DFT results

Formula  Space group  Method  Optical absorption edge at 1 μm⁻¹ (direct transitions only) [eV]  Theoretical absorption onset relative to the band gap [eV]  Optical absorption edge at 10 μm⁻¹ (direct transitions only) [eV]  Direct absorption coefficient at 589 nm [per μm]  Ideal solar cell efficiency for a 0.5 μm thick absorber with direct absorption only [%]
NaNiAsO4  R-3  r2SCAN+U shifted to the HSE06 gap  5.37  0.62  5.64  0.00  0.0
K3Na2TlF6  C2/m  r2SCAN shifted to the HSE06 gap  4.91  0.00  4.92  0.00  0.0